Computed values

Q: What does PET-MAD-S 1.6+D3(BJ) (machine-learned potential) give for Mg3V2O8 (space group Cmce, No. 64) (+1% (001) biaxial strain)?
A: The energy relative to the unstrained structure is 1.484 meV per atom and the average in-plane stress (tensile positive) is 2.159 GPa.